First-principles data

TiO$_{2}$(001) (anatase, hydroxylated, terminal OH at 4.7 nm⁻²), surface Ti atom (bonded to 5 O, and to N of the adsorbate; 1.4 Å below the adsorbate-free surface's top heavy atom) beside intact adsorbed HfCp(NMe2)3, adsorption density 0.78 nm⁻² / r2SCAN ΔSCF on r2SCAN+rVV10 geometries (remark: its lab check passed, but had no case like this; the real surface's full reconstruction is left out; at best metastable, as a reacted form is lower; less sure, as electrons probably drifted into a level that the hole pulls down; less sure for a transition metal in a compound) / Ti 2p3/2 relative binding energy (substrate line set to zero): -0.34 eV / core-hole screening contribution to the Ti 2p3/2 BE shift relative to the substrate signal: -0.12 eV
bare TiN (100) substrate, surface Ti atom (bonded to H and 5 N; level with the adsorbate-free surface's top heavy atom) beside reacted BuPO3H2 (split into C4H10O3P (on Ti) and H (on Ti)), adsorption density 0.56 nm⁻² / RPBE ΔSCF on r2SCAN+rVV10 geometries (remark: its lab check passed, but had no case like this; other products may be lower) / Ti 2p3/2 relative binding energy (substrate line set to zero): 0.15 eV
clean C54-TiSi$_{2}$(001) slab, surface Ti atom (bonded to 8 Si, and to O and C of the adsorbate; 0.1 Å above the adsorbate-free surface's top heavy atom) beside reacted Co(CO)3(NO) (split into C3CoO3 (on Si and Ti), N (on Si and Ti) and O (on Si and Ti)), adsorption density 0.64 nm⁻² / RPBE ΔSCF on r2SCAN+rVV10 geometries (remark: its lab check passed, but had no case like this; the thin slab distorts; the surface is metastable, as it has a lower form; other products may be lower) / Ti 2p3/2 relative binding energy (substrate line set to zero): 0.64 eV